First-principles data

Compound	Functional	Remark	Energy at the step's foot relative to the terrace [eV]
single ruthenium adatom at an A-type step, with its square microfacet, on Re(0001)	r2SCAN+rVV10	-	-1.202
single Ag atom adsorbed at the B step edge (triangular microfacet) of Ir(111)	RPBE	-	-0.332
single Sb atom adsorbed at the B step edge (triangular microfacet) of Au(111)	RPBE	-	-0.319
single Mg atom adsorbed at a close-packed step of Nb(110)	r2SCAN+rVV10	the program warned about an electronic state; the slab's magnetism may be an artefact	-0.562
a single Mn adatom at a close-packed step of Rh(100)	PBEsol	-	-0.444
single silver adatom at an A-type step, with its square microfacet, on Pt(111)	RPBE	-	-0.478
single Al adatom at a B-type step on Al(111) with Ag in every other edge site	RPBE	the adatom is metastable, as it's lower once it enters or rearranges the surface; the added element's arrangement is assumed	-0.499